## Mg2In2O5 (P6_3/mmc, no. 194)
DFT (PBE) results
volume: 13.4 Å³/atom

## HfZr2NbO8 (P-4m2), -1% biaxial strain in the (110) plane
DFT (PBEsol) results
remark: doubtful
density of states within about 0.4 eV of the Fermi level: 0.251 states/eV per atom

## LiPtAuGa (F-43m, no. 216)
DFT (PBEsol) results
volume: 15.0 Å³/atom

## Be4ReGa (F-43m)
SevenNet-l3i5 (machine-learned potential) results
volume: 10.0 Å³/atom

## ordered Sn0.25Ge0.5Si0.25O2 (Cmm2, no. 35), +1% (001) biaxial strain
HSE06@PBE results
calculated smallest direct gap: 3.103 eV

## CuAu-ordered Ga0.5Al0.5As, ε_biax = -1.5% in the (001) plane, all other strains zero
PET-OMAD-S (machine-learned potential) results
energy relative to the unstrained cell: 4.858 meV/atom
mean in-plane stress, positive in tension: -2.347 GPa

## tetragonal TaNi3
DFT (PBEsol) results
density of states within about 0.2 eV of the Fermi level: 0.370 states/eV per atom
mean Fermi velocity: 4.432 10⁵ m/s
Drude plasma energy (mean over directions): 4.303 eV
Drude plasma energy (in the basal plane): 4.536 eV
Drude plasma energy (along c): 3.793 eV
resistivity times mean free path, ρλ (mean over directions): 13.23 10⁻¹⁶ Ω m²

## TbTe2 (P4/nmm, no. 129), +0.75% (001) biaxial strain
DFT (PBEsol) results
strain normal to the (001) plane: -0.494 %

## Ga3AsBi2 (P3m1, no. 156)
DFT (PBEsol) results
volume: 28.6 Å³/atom

## ordered NiGe0.5Si0.5 (Pmm2, no. 25), uniaxial [100] strain of +0.8%
PET-OMat-S (machine-learned potential) results
energy relative to the unstrained cell: 0.046 meV/atom
uniaxial stress, positive in tension: 0.154 GPa

## zinc-blende GaAs (F-43m)
DFT (PBEsol) results
lattice constant a: 5.690 Å
density: 5.214 g/cm³
mean distance to the nearest neighbour: 2.464 Å
shortest distance from Ga to another atom: 2.464 Å
experiment: a = 5.653 Å (cubic), density = 5.316 g/cm³ (zincblende, 300 K)

## NiAs-type BaO (P63/mmc)
DFT (PBE) results
lattice constant a: 3.812 Å
lattice constant c: 6.641 Å
density: 6.094 g/cm³
mean distance to the nearest neighbour: 2.757 Å
shortest distance from Ba to its first shell of neighbours: 2.757 Å
longest distance from Ba to its first shell of neighbours: 2.757 Å
experiment: BaO (halite, Fm-3m): density = 6.09 g/cm³ (calculated from molar volume)

## Ir2CoNi5Si8 (Pm), +4.5% biaxial strain in the (001) plane
DFT (PBE) results
lattice constant a: 5.497 Å
lattice constant b: 3.489 Å
lattice constant c: 11.17 Å
density: 7.454 g/cm³
mean distance to the nearest neighbour: 2.329 Å
shortest distance from Si to its first shell of neighbours: 2.288 Å

## MgGeO2 (C2/m, no. 12)
DFT (PBE) results
energy of formation: -1.70 eV/atom

## Ag3TaSe2Te2 (Cmm2, no. 35)
DFT (PBEsol) results
energy of formation: -0.28 eV/atom

## RuCoNiSi6 (P3m1)
r2SCAN meta-GGA results
remark: doubtful: it includes the strain energy of another functional's geometry
energy of formation: -0.36 eV/atom